{"formula": "InAuHf", "sg": "I4/mmm", "case": "(110)-oriented surface, 4.8 Å thick", "xc": "hybrid DFT (HSE06)", "work function [eV]": 4.2}
{"formula": "Co2NbTe3", "sg": "P21/m", "case": "neutral cobalt monovacancy (9-fold site), 24 atoms per supercell", "xc": "HISS", "net spin moment of the cell [μB]": 9.736, "largest spin moment on one atom [μB]": 1.972}
{"formula": "ZrCl2I2", "sg": "P2/c", "case": "neutral Cl vacancy, 30-atom cell, from the pure elements", "xc": "DFT (LDA)", "remark": "doubtful: it includes the strain energy of another functional's geometry", "formation energy [eV]": 4.2}
{"formula": "Al2PtBa", "sg": "R3m", "case": "neutral barium monovacancy, 32 atoms per supercell", "xc": "DFT (r2SCAN)", "density of states within about 0.4 eV of the Fermi level [states/eV per atom]": 0.533}
{"formula": "Ni6InSb", "sg": "P-6m2", "case": "neutral Ni vacancy (site 1 of 2), 24-atom cell", "xc": "DFT (LDA)", "density of states within about 0.4 eV of the Fermi level [states/eV per atom]": 0.917}
{"formula": "Fe2LaBa3O9", "sg": "P-3m1", "case": "neutral iron monovacancy, vs. pure elements, 30 atoms/cell", "xc": "WC", "remark": "doubtful: it includes the strain energy of another functional's geometry", "formation energy [eV]": 7.9}
{"formula": "Ba2IrPdIn4", "sg": "Amm2", "xc": "DFT (PBEsol)", "volume [Å³ per atom]": 25}
{"formula": "GaMo2C", "sg": "R3m", "case": "(11-20)-oriented surface, 9.0 Å thick", "xc": "SevenNet-l3i5 (machine-learned potential)", "surface energy [J/m²]": 2.2}
{"formula": "Pd2CaPAs", "sg": "I4mm", "xc": "r2SCAN+D3(BJ)", "volume [Å³ per atom]": 17}
{"formula": "PdYMg", "sg": "P-62m", "case": "(10-10)-oriented surface, 6.4 Å thick", "xc": "DFT (PBEsol)", "surface energy [J/m²]": 1.3}
{"formula": "LiAlH4 (lithium aluminum hydride)", "sg": "I41/a", "case": "(001)-oriented surface, 13.0 Å thick", "xc": "HSEsol", "calculated band gap [eV]": 5.2}
{"formula": "Tl4SrBaS4", "sg": "P2/m", "xc": "hybrid DFT (HSE06)", "calculated band gap [eV]": 2.1}
{"formula": "MnPbLi2Cl6", "sg": "R-3", "xc": "DFT (PBEsol)", "formation energy [eV per atom]": -1.4}
{"formula": "Bi2Ge3O9", "sg": "P63/m", "case": "phosphorus replacing oxygen (next to 1 Ge), 1 in every 18 substituted", "xc": "DFT (r2SCAN)", "lattice constant a [Å]": 7.119, "lattice constant c [Å]": 10.19, "mean distance from the doped site to its nearest neighbour [Å]": 2.249, "change in volume per atom [%]": 5.653}
{"formula": "Zr4GeP2", "sg": "P21/m", "case": "neutral Zr-on-Ge antisite, 28-atom cell", "xc": "DFT (r2SCAN)", "density of states within about 0.4 eV of the Fermi level [states/eV per atom]": 0.534}
{"formula": "V2Te3", "sg": "C2/m", "case": "sheet, 2 layers", "xc": "r2SCAN+D3(BJ)+SOC", "work function [eV]": 4.7}